Simulation summary

K2MgSnTe4 [I-42m], neutral magnesium vacancy (VMg), supercell of 32 atoms | MGGAC (remark: doubtful) | cell spin magnetic moment: 2 Bohr magnetons
Co2Ir3Ru [P-1] | PBEsol (remark: not the ground state) | bulk modulus: 305 GPa
RuO2 [Pa-3], Se substituting for O, 1 in 32 | MACE-MPA-0 (machine-learned potential) | substitutional energy: 3.35 eV
lithium superoxide(001) [Pbca], thickness t = 3.7 Å | SCAN | EA: 5.57 eV
Ga2LaPd2Sc(10-10) [P-3m1], thickness t = 15.4 Å | HSE06 (remark: doubtful: it includes the strain energy of another functional's geometry) | E_surf: 1.50 J/m²
Br6Cs2Ta(0001) [P-3m1], thickness t = 12.5 Å | LDA | calculated band gap Eg: 0.00 eV
Zr4Al [I4/m] | PBEsol | second-order elastic constant C33: 124.6 GPa | second-order elastic constant C44: 58.15 GPa | Poisson's ratio from the Hill-averaged bulk and shear moduli: 0.330 | longitudinal wave speed cL in a polycrystal: 4.939 km s⁻¹ | vt (polycrystal): 2.488 km s⁻¹ | ΘD (elastic): 301.6 K
strontium magnesium pyrophosphate [C2] | SevenNet-0+D3(BJ) (machine-learned potential) | bulk modulus: 94 GPa